Computed values

compound	space group	system	experiment	theory	remark	result
hexagonal KZnAs	P6̄m2	-	-	HSE06 hybrid DFT	-	theoretical Eg (direct) 1.25 eV
rhombohedral Ge₃As₂Te₆	R3̄m	-	-	r2SCAN+D4	-	modulus of elasticity in shear 27 GPa; elastic modulus 66 GPa
Sc8C2N3	C2/m	-	-	r2SCAN meta-GGA	-	ρph(300 K) along the best-conducting direction (r2SCAN, SOC-corrected where applicable) 24.10 μΩ·cm
HfZr4C4	I4/m	-	-	r2SCAN meta-GGA	-	V/N 14.5 Å³ per atom
orthorhombic La₄GeP₂	Cmcm	-	-	r2SCAN+rVV10	-	E_f -1.34 eV atom⁻¹
rhombohedral InGeTe	R3̄m	-	-	HSEsol	-	magnetic moment 0.00 Bohr magnetons per atom
orthorhombic Ca₅Ga₆O₁₄	Cmc2₁	-	-	HSE06 hybrid DFT	-	magnetic moment 0.00 Bohr magnetons per atom
trigonal barium zinc tantalate	P3̄m1	(101̄2) surface plane	-	r2SCAN+rVV10	-	E_surf 1.38 J/m^2
rhombohedral Li₂LaGa₄	R3̄m	-	-	r2SCAN+D4	-	E_f -0.56 eV atom⁻¹
Cu2TeSe2	C2/m	-	-	r2SCAN+rVV10, for the best-conducting or the mean polarisation	above a zero of ε1 at 0.88 eV that is too damped to count	lowest plasmon energy (best-conducting or mean polarization) 17.98 eV
CsTbZnO3	Cmcm	-	-	r2SCAN meta-GGA	4f moments left out	magnetic moment 0.00 Bohr magnetons per atom
BiSb2Te3	P-3m1	-	-	HSE06+D3	-	density 7.48 g/cm^3; energy above the convex hull of competing phases 7 meV per atom
rhombohedral Sc₂BiSb	R3̄m	-	-	r2SCAN meta-GGA	-	modulus of elasticity in shear 38 GPa; elastic modulus 97 GPa
tetragonal MgAl₂SiN₄	I4̄2m	-	-	PBEsol, with HSE06's band energies	-	acoustic-phonon contribution to the hole resistivity, to the nearest 5% 25 %; τm (holes) 14 fs; c-axis hole mobility (tetragonal, trigonal or hexagonal crystal) 14 cm2/V·s; hole mobility μh along the most favorable axis, calculated with full matrix elements 14 cm2/V·s; magnitude of the Seebeck coefficient at a hole concentration of 10¹⁸ cm⁻³ in that model 710 μV K⁻¹; hole density-of-states effective mass (HSE06 bands) 7.92 m_e
cubic Pd₂NbAl	Fm3̄m	-	-	r2SCAN, from the Fermi surface	-	mean intraband plasma frequency 4.11 eV
La2FeAlO6	R-3	-	-	r2SCAN meta-GGA	-	density 6.56 g/cm^3; energy above the convex hull of competing phases 26 meV per atom; cohesion energy 6.49 eV atom⁻¹
hexagonal MgRh₆P₄	P6̄m2	-	-	r2SCAN meta-GGA	-	modulus of elasticity in shear 57 GPa; elastic modulus 158 GPa
cubic Ca₃PbSe₄	Pm3̄m	-	-	r2SCAN+rVV10	-	magnetic moment 0.00 Bohr magnetons per atom
monoclinic Ag₂GeS₃	Cc	-	-	a model fitted to full electron-phonon transport (PBEsol, on bands fitted to HSE06's)	-	peak directionally averaged thermoelectric power factor for electrons, predicted by a model fit to full matrix elements 5.4 μW/(cm K²)
rhombohedral scandia	R3̄c	-	-	a fit to the RPA's screening (on r2SCAN's bands)	-	inverse screening length 1.46 Å⁻¹
LuWO4	P2/c	-	-	Boltzmann equation in r2SCAN+U	-	off-diagonal share of the phonon thermal conductivity at 300 K in an r2SCAN+U BTE calculation 4.53 %; r2SCAN+U average phonon linewidth-to-frequency ratio at 300 K 2.1 %
rhombohedral Y₆IrO₁₂	R3̄	-	-	Boltzmann equation in r2SCAN	-	fraction of the phonon thermal conductivity carried by interband tunneling at 300 K (r2SCAN BTE) 8.11 %; mean relative phonon linewidth at 300 K (r2SCAN) 2.0 %
gamma-MoC	P-6m2	-	-	phonons alone in r2SCAN, at 300 K	-	r2SCAN electron mean free path at 300 K 22.5 nm
orthorhombic Ga₃BO₆	Pnma	temperature: 300	-	Boltzmann equation in the hybrid HSE06	-	average κL at 300 K (HSE06, BTE) 4.65 W/(m·K); phonon thermal conductivity κph at 300 K in the direction of poorest heat conduction, calculated with HSE06 4.15 W/(m·K); κL anisotropy (max/min) at 300 K from the HSE06 phonon BTE 1.27; average phonon linewidth-to-frequency ratio at 300 K from the Boltzmann transport equation with HSE06 2.07 %; coherence fraction κC/κL at 300 K (HSE06, BTE) 12.14 %
rhombohedral tin disulfide	R3̄m	-	SnS2 (berndtite, P-3m1): band gap 2.1 eV	an optimally tuned hybrid with spin-orbit coupling	-	theoretical band gap Eg 2.49 eV
cubic Sc₁₂Ni₆Bi	Im3̄	-	-	r2SCAN, harmonic	-	lowest zone-center optical phonon frequency from r2SCAN (imaginary modes shown as negative) -21 cm^-1; r2SCAN frequency of the highest-lying Γ phonon before the LO-TO correction 292 cm^-1; r2SCAN minimum phonon frequency ω_min over cell-doubling modes (< 0 if imaginary) -27 cm^-1; frequency of the most unstable phonon mode from r2SCAN (negative, or 0 if all modes are stable) -27 cm^-1; highest lattice vibrational frequency from the r2SCAN meta-GGA 292 cm^-1
monoclinic NaSrBP₂O₈	Cc	(1 0 0) surface plane	-	r2SCAN meta-GGA	-	E_surf 0.63 J/m^2
rhombohedral lithium hexafluoroarsenate	R3̄	-	-	the Bethe-Salpeter equation for an X-ray absorption spectrum (on r2SCAN's bands)	-	BSE-calculated cross-section σ at the first peak of the fluorine K-edge NEXAFS spectrum 2.01 Mb
CaZrV2O8	I-4m2	-	-	HSE06 hybrid DFT	-	E_f -2.92 eV atom⁻¹
stannite CuZn₂InS₄	-	-	-	r2SCAN meta-GGA	-	dh 0.0 pC/N; maximum shear-mode piezoelectric charge coefficient 5.3 pC/N; largest squared coupling factor of the thickness-shear mode 1.0 %
orthorhombic Zn₂NCl	Pna2₁	-	-	an optimally tuned hybrid (PBE-based, with a spin-orbit correction)	-	theoretical direct–fundamental bandgap difference (optimally tuned hybrid functional) 0.01 eV
tetragonal Ta₂Mo	I4/mmm	-	-	r2SCAN meta-GGA	-	density 14.83 g/cm^3; energy above the convex hull of competing phases -2 meV per atom; cohesion energy 7.29 eV atom⁻¹; total DOS at the Fermi energy 0.92 per eV per atom